Q: What does rev-vdW-DF2 give for the reaction 1/2 [IrCl3]2(g) → Ir(s) + 3/2 Cl2(g) (remark: this method missed its lab check, putting depositions too far uphill)?
A: The electronic reaction energy is 0.67 eV, the reaction free energy with each gas at 1 bar (200 °C) is 0.05 eV, the reaction free energy with each gas at 1 bar (300 °C) is -0.07 eV and the reaction free energy with each gas at 1 bar (400 °C) is -0.19 eV.

Q: What does HISS give for a normal Si-Si bond close to the Si(001)/SiO$_{2}$ interface in model 3 (1.6 Å deep in Si, measured from interface 1) (remark: one site in one model; a metastable level in HSE06; the same calculation in HSE06 missed its lab check)?
A: The transition level above valence band of Si (+2/+1) is 0.01 eV.

Task: estimate the harmonic transition-state theory on r2SCAN+rVV10//rev-vdW-DF2 result for the reaction Mo(OH)* → MoO* + H* on Si-terminated Mo5Si3(110) (remark: the same calculation in rev-vdW-DF2 missed its lab check on barriers; the barrier may be too low, as DFT didn't follow the whole path).
Answer: log10 of the forward rate constant in s⁻¹ (200 °C) 0.9, log10 of the forward rate constant in s⁻¹ (300 °C) 2.9, log10 of the forward rate constant in s⁻¹ (400 °C) 4.4 and log10 of the backward rate constant in s⁻¹ (300 °C, per site at unit coverages) 1.4

Q: What does a collision-limit estimate on CCSD(T)//PBE0-D3(BJ) give for the gas-phase reaction PMe2Ph → PMe2 + Ph (remark: not checked against measurements)?
A: The log10 of an upper bound on the high-pressure rate constant in s⁻¹ (200 °C) is -19.4, the log10 of an upper bound on the high-pressure rate constant in s⁻¹ (300 °C) is -12.7 and the log10 of an upper bound on the high-pressure rate constant in s⁻¹ (400 °C) is -7.9.

Task: estimate the a collision-limit estimate on PBE0-D3(BJ) result for the gas-phase reaction AgCl(N2) → AgCl + N2 (remark: not checked against measurements).
Answer: log10 of an upper bound on the high-pressure rate constant in s⁻¹ (200 °C) 11.0, log10 of an upper bound on the high-pressure rate constant in s⁻¹ (300 °C) 12.0 and log10 of an upper bound on the high-pressure rate constant in s⁻¹ (400 °C) 12.7

Q: What does r2SCAN+rVV10//rev-vdW-DF2 give for the reaction Al(CH3)2* + CuCl* → Al(CH3)2Cl* + Cu* on Cu(111) (remark: this method puts whole depositions too far uphill)?
A: The reaction energy (each species adsorbed separately) is -0.12 eV.

Task: estimate the r2SCAN+rVV10 result for polar orthorhombic (Pca21) Hf$_{0.5}$Zr$_{0.5}$O$_{2}$ with Ta on 3.12% of the cation sites and N on 1.56% of the anion sites (zero stress, single Zr$_{16}$Hf$_{15}$TaO$_{63}$N SQS, lowest-energy unconstrained switching path found, 32 f.u. reversed).
Answer: volume per cation site (at the transition state) 33.17 Å³ and calculated band gap (at the transition state) 4.03 eV

Task: estimate the DFT (r2SCAN) result for interstitial N in PtAl2 (Fm-3m) (most stable site, N next to 4 Al and 1 Pt).
Answer: vibrational energy ħω of N in the fixed host (lowest of three modes) 54 meV, vibrational energy ħω of N in the fixed host (middle of three modes) 54 meV and vibrational energy ħω of N in the fixed host (highest of three modes) 63 meV

Task: estimate the r2SCAN+rVV10 result for the reaction [C2H3O2]* + Hf(NMe2)4 → NMe2* + [C2H3O2]Hf(NMe2)3* (Hf(NMe2)4 = tetrakis(dimethylamido)hafnium) at a full inhibitor layer of acetic acid (bound by AcOH + OH* → C2H3O2* + H2O; 4.1 per nm²), less one molecule per cell, on Mo native oxide, modeled as a-MoO$_{3}$ with 4.1 OH/nm² (1.46 nm² supercell) (remark: not checked against measurements; a structure isn't fully relaxed; from a constrained structure, not a true saddle; one patch of a glass that a learned potential made; the reference layer relaxed to a lower form).
Answer: transition-state energy (relative to the separated reactants) -1.32 eV

Task: estimate the DFT (r2SCAN) result for an In atom (bonded to 5 O; 3.16 Å from the defect) at an O vacancy (charge +2; the missing O was bonded to 3 In; nearest metals In at 2.5 Å, In at 2.9 Å, In at 3.2 Å, In at 3.6 Å and In at 3.8 Å) in In$_{2}$O$_{3}$ with an amorphous structure (remark: not checked against measurements; a learned potential made the glass; includes a lasting rearrangement of the glass; without the cell's charged background, about 0.2 eV higher per unit of positive charge; with the core hole its sign may differ).
Answer: initial-state In 1s binding-energy shift (relative to its element's mean in the defect-free film) -0.15 eV and initial-state In 1s binding-energy shift (relative to the same atom without the defect) -0.18 eV

Task: estimate the RPBE-D3//r2SCAN+rVV10 result for imidazole adsorbed on β-Si3N4(0001) with 6.0 F and 6.0 NH per nm² (coverage 0.67 per nm², intact) (remark: not checked against measurements).
Answer: adsorption energy (negative if bound) -0.51 eV

Task: estimate the harmonic transition-state theory on RPBE//rev-vdW-DF2 result for the reaction Al(Cp)* → Al* + (Cp)* on Al-terminated θ-CuAl2(001) (remark: no saddle was found on the path).
Answer: log10 of the forward rate constant in s⁻¹ (200 °C) 2.2, log10 of the forward rate constant in s⁻¹ (300 °C) 3.9, log10 of the forward rate constant in s⁻¹ (400 °C) 5.2, log10 of the backward rate constant in s⁻¹ (300 °C, per site at unit coverages) 3.4 and log10 of the reaction probability per collision from the gas (300 °C) -5.0

Task: estimate the hybrid DFT (HSE06) result for Pt on Si's site in diamond cubic Si (Fd-3m) (in its lowest form at each charge) (remark: the spin is unsure).
Answer: lowest principal value of the elastic dipole (positive if it expands the crystal) (charge 0) -6.3 eV, middle principal value of the elastic dipole (positive if it expands the crystal) (charge 0) -6.0 eV and highest principal value of the elastic dipole (positive if it expands the crystal) (charge 0) 8.4 eV

Task: estimate the ωB97M-V//ωB97X-D3(BJ) result for gaseous ZrClBr (name: bromochlorozirconium) (remark: not a one-electron transition, so may not be a spectrum's first strong band).
Answer: Zr 4d share of the orbital emptied by vertical ionization 86 %, Zr 5s share of the orbital emptied by vertical ionization 6 %, share of the orbital emptied by vertical ionization that lies outside the free atoms' occupied shells 6 % and root-mean-square radius of the orbital emptied by vertical ionization 1.4 Å

Task: estimate the transition-state theory on r2SCAN+rVV10 result for a single H adatom on Ru(0001) (remark: this method missed its lab check on barriers; the program warned about an electronic state).
Answer: rate per path of hopping in the easiest direction (25 °C) 6.1e+10 s⁻¹, rate per path of hopping in the easiest direction (100 °C) 1.9e+11 s⁻¹ and rate per path of hopping in the easiest direction (250 °C) 6.7e+11 s⁻¹

Task: estimate the ωB97X-D3(BJ) result for the TS of the silylation Pt(CH$_{2}$CHCH$_{2}$)$_{2}$(g) + Si$_{2}$H$_{6}$(g) → Pt(CH$_{2}$CHCH$_{2}$)(SiH$_{3}$)(g) + SiH$_{3}$CH$_{2}$CHCH$_{2}$(g) (singlet PES, step 1/2).
Answer: magnitude of the imaginary frequency 194 cm-1, Pt-Si distance (additional bond between the two reactants) 2.69 Å, Pt-Si Mayer bond order (additional bond between the two reactants) 0.30 and total Hirshfeld charge on the first reactant's atoms 0.25 e